Calculated properties

According to r2SCAN, N_O in a-InGaZnO4 (O site with bonds of 1.86 Å to Ga, 2.17 Å to In, and 2.18 and 2.19 Å to Zn before substitution) (remark: a learned potential made the glass; not checked against measurements, and a related check on crystals missed; the RPA puts such levels lower in energy; one site in one model) has an Ec − ε(+/-) of 0.34 eV.
According to HSE06 (relaxed in HSE06), oxygen interstitial (O_i) in amorphous Ga-Zn oxide with Ga:Zn = 5:1 (site optimized at q = 0 to a peroxide unit, with Ga neighbors 2.06 and 2.07 Å from one O and 1.93 and 2.06 Å from the other) (remark: a learned potential made the glass; not checked against measurements, and a related check on crystals missed; the RPA puts such levels lower in energy; one site in one model) has an Ec − ε(0/2-) of 1.67 eV.
At the HSE06 level, an O vacancy in amorphous In-Zn oxide (In:Zn = 5:1) (mean over 3 sites with 3 In + 1 Zn around the O site) (remark: a learned potential made the glass; not checked against measurements; the RPA puts such levels lower in energy; leaves out sites that trap nothing; some of its traps are shallow in r2SCAN, and may ionise in a larger cell) shows an Ec − ε(2+/0) of -0.80 eV, a thermodynamic transition level ε(+2/0) measured downwards from the CBM, after any downhill hop in each charge state of -0.92 eV and an ε(+2/0) referenced downward from E_CBM, both charge states constrained to one site of -0.42 eV.
According to HISS, O-site N in amorphous In-Ga mixed oxide ([In]:[Ga] = 1:1) (O site, d(Ga–O) = 1.84, 1.85 Å and d(In–O) = 2.18 Å in the defect-free cell) (remark: a learned potential made the glass; not checked against measurements, and a related check on crystals missed; a single hole may be bound too weakly; one site in one model) has an Ec − ε(+/0) of 2.14 eV, an Ec − ε(0/-) of 1.32 eV, an ε(+/0) − Ev of 1.37 eV and an ε(0/-) − Ev of 2.19 eV.